Simulation summary

LAK on r2SCAN geometries gives a Ga atom (bonded to 4 O at 1.82 to 1.93 Å) in reduced-density amorphous InGaZnO$_{4}$ (ρ = 5.53 g cm⁻³) (no defects, quench #1) (remark: such values missed their lab check; a learned potential made the glass) a C_Q(⁷¹Ga) of 18.4 MHz.